The (110) surface of Mn2FeGa [F-43m] (8.0 Å film) was studied in BEEF-vdW (remark: doubtful), where its electron work function equals 4.76 eV. Within N12, the (010) monoclinic Ni-Cu-Al compound NiCu₅Al₄ surface [#8] (film thickness 8.1 Å) is found to have an electron work function of 4.35 eV.